Simulation summary

formula	symmetry	system	theory	result	measured
CsRbBrI	P4/mmm, No. 123	-2% [100] uniaxial strain	optB88-vdW	average volume per atom 49.8 Å^3/atom	-
Se (selenium)	C2/c, No. 15	-	PBEsol+D3	directionally averaged hole effective mass (harmonic mean) 0.496 m_e	Se (trigonal, P3121): hole mass 1.4 m_e (density-of-states)
Li2MgCl2Br2	Cmmm, No. 65	-	SevenNet-0+D3(BJ) (machine-learned potential)	formation energy from the elements -1.90 eV per atom	-
TaIr3Al2	P63/mmc, No. 194	-	r²SCAN	density 15.04 g/cm3; nearest-neighbor distance averaged over all atoms 2.565 Å; lattice parameter a 4.166 Å; unit-cell parameter c 11.93 Å; avg. 1NN shell distance (Ir site) 2.738 Å	-
Rh3Co4Ni	Pmm2	-	GGA-PBEsol	average volume per atom 11.8 Å^3/atom	-
InGaSbAs	Pmm2, No. 25	-	r²SCAN	average volume per atom 28.6 Å^3/atom	-
IrCoZn2	P4/mmm	-	PBEsol+DMFT	maximum dynamically screened moment of a d shell in the paramagnetic state 0.837 Bohr magnetons; largest instantaneous d-shell moment m_inst 1.510 Bohr magnetons; quasi-particle mass in units of the bare band mass 2.397	-
CmO2	Fm-3m	-	rMS-RPBEl	highest spin magnetic moment among all atomic sites 6.276 Bohr magnetons	-